compound	case	theory	remark	E_B(C 1s) (adsorbate-free surface E_vac = 0, calibrated to one experimental line) [eV]
clean (0001) surface of β-Si₃N₄	C atom (bonded to 3 H and C; 2.3 Å above the adsorbate-free surface's top heavy atom) of intact adsorbed SiH2(NHtBu)2, 0.67 nm⁻² coverage	r2SCAN ΔSCF on r2SCAN+rVV10 geometries	its lab check passed, but had no case like this; the surface is metastable, as it has a lower form; partly dissociated, with a bond stretched by over 18%; at best metastable, as a reacted form is lower	289.65
Si(100)-(2×1), with one F on each dimer atom	C atom (in C2H6N; bonded to 3 H and N; one of 2 alike) of reacted ZrCp(NMe2)3 (split into C9H17FN2Zr (with F from the slab, on F) and C2H6N (on Si)), coverage 0.85 per nm²	PBEsol ΔSCF on r2SCAN+rVV10 geometries	its lab check passed, but had no case like this; other products may be lower	290.95